BCu2GaTe4 (I-4, tetragonal)
functional: PBEsol
remark: without LO-TO splitting
highest optical phonon frequency at Γ: 491 cm-1

GeMn2PrSi (I4mm, tetragonal)
functional: PBEsol
calculated density: 7.313 g/cm^3
average nearest-neighbor distance ⟨d_NN⟩: 2.488 Å
cell length a: 3.918 Å
lattice constant c: 10.40 Å
average Pr-site bond length (16 nearest neighbors): 3.152 Å